At the optB88-vdW on rev-vdW-DF2 geometries level, an ordered monolayer of the phosphonic acid C11H23O3P (R-PO(OH)2 → RPO3H* + ½ H2, R = undec-10-enyl) on bare Cu(111) (5.21 molecules per nm², 2 per cell) (remark: not checked against measurements) shows a reaction energy per molecule (from the uncoated surface and the gas, negative if favourable) of -2.61 eV.